DFT results

Ta2V3Ni (space group #166), tantalum-site manganese, 1 out of 8 | DFT (PBEsol) | substitution energy: 1.0 eV
NiAs-type TiSe (space group P63/mmc), V substituting for Ti, 1 in 18 | hybrid DFT (HSE06) | substitution energy: 1.3 eV
MgSn4Se5 (space group C2/m), Bi substituting for Sn (site 2 of 2), 1 in 12 | DFT (r2SCAN) (remark: doubtful: a reported test of magnetic order or of stability may not show what is said of it) | substitution energy: 0.7 eV
Zr2C (space group #12), carbon-site chlorine, 1 out of 12 | DFT (PBEsol) | substitution energy: 0.6 eV
IrAsTe (space group #198), arsenic-site oxygen, 1 out of 8 | SevenNet-0 (machine-learned potential) | substitution energy: 2.0 eV
Ta3Zn2N (space group #213), nitrogen-site carbon, 1 out of 4 | PET-OMAD-S (machine-learned potential) | substitution energy: 1.4 eV
VMnCoSi (space group F-43m), Nb substituting for V, 1 in 8 | DFT (r2SCAN) (remark: doubtful) | substitution energy: 0.7 eV
Pd5InSe (space group #123), selenium-site sulfur, 1 out of 4 | DFT (PBEsol) | substitution energy: -0.1 eV
Ta2PdS6 (space group #12), sulfur-site nitrogen (site 2 of 3), 1 out of 18 | PET-OMAD-S (machine-learned potential) (remark: doubtful: it includes the strain energy of another functional's geometry) | substitution energy: 1.7 eV
In2Ga2PAs3 (space group #38), indium-site aluminum, 1 out of 8 | DFT (PBEsol) | substitution energy: -0.6 eV
wolframite-type InVO4 (space group #13), vanadium-site manganese, 1 out of 4 | DFT (PBEsol) | substitution energy: 3.6 eV
SnGe12Si3 (space group Pm), In substituting for Ge (site 12 of 12), 1 in 24 | AM05 (remark: doubtful: it includes the strain energy of another functional's geometry) | substitution energy: 0.8 eV
SnGe3Si6 (space group #119), silicon-site gallium (next to 2 Ge and 2 Si), 1 out of 30 | hybrid DFT (HSE06) (remark: doubtful) | substitution energy: 0.5 eV
Zn8Se3Te5 (space group #156), tellurium-site chlorine (site 5 of 5), 1 out of 15 | DFT (r2SCAN) (remark: doubtful) | substitution energy: 0.5 eV
Mo2FeB2 (space group P4/mbm), C substituting for B, 1 in 12 | DFT (PBEsol) | substitution energy: 1.7 eV
monazite LaCrO4, oxygen-site nitrogen (site 1 of 4), 1 out of 16 | hybrid DFT (HSE06) | substitution energy: 3.4 eV